Calculated properties

HSE06 hybrid DFT predicts that a substitutional Se atom in diamond (carbon) (charge +1, spin 1/2, about Cs symmetry, nucleus: C with 4 C at 1.54 to 1.57 Å, 2.95 Å from the atom with the most spin, mean of 2 alike) has a principal ¹³C hyperfine coupling constant of smallest magnitude of 36.7 MHz, a principal ¹³C hyperfine coupling constant of intermediate magnitude of 37.2 MHz, a largest-magnitude principal value of the ¹³C hyperfine tensor of 39.8 MHz and a core-polarization contribution to the ¹³C isotropic hyperfine coupling constant of 0.12 MHz.